Simulation summary

[Stillinger-Weber (force field)] monoclinic Cd₄HgS₂Te₃ (Cm), (100)-plane biaxial strain: -1%: cell volume per atom = 29.6 A^3/atom
[WC] hexagonal FeCo₉ (P6̄m2), at a pressure of 6 GPa: near-Fermi-level density of states (DOS, window half-width ≈ 0.2 eV) = 0.977 states/eV per atom, electron spin polarization in an energy window around EF = -49.11 %, largest atomic spin magnetic moment = 2.103 μ_B
[DFT-LDA] orthorhombic TaW₃S₈ (Pmm2) (remark: doubtful): near-Fermi-level density of states (DOS, window half-width ≈ 0.4 eV) = 0.222 states/eV per atom
[DFT (PBE)] rhombohedral B₆P (R3̄m), -0.5% uniaxial strain parallel to [0001] (remark: without LO-TO splitting): highest-frequency Γ mode without LO–TO splitting = 1049 cm⁻¹